Simulation summary

Crystal	Symmetry	Case	Theory	Remark	Substitution energy [eV]
chalcopyrite AgAlS₂	-	Lu incorporated on the Ag sublattice (Lu(Ag)), 1-in-8 replacement	DFT-r2SCAN	doubtful: it includes the strain energy of another functional's geometry	0.62
MoSeTe₃Zr	P3m1	P incorporated on the Te sublattice (P(Te)) (site 3 of 3), 1-in-12 replacement	r2SCAN+rVV10	-	1.10
Ca₂Nb₃O₈	C2/m	Ta incorporated on the Nb sublattice (Ta(Nb)) (site 2 of 2), 1-in-6 replacement	DFT-r2SCAN	doubtful	-0.45
Pd₂Si	Fm3̄m	As incorporated on the Si sublattice (As(Si)), 1-in-8 replacement	DFT-HSE06	doubtful: it includes the strain energy of another functional's geometry	0.97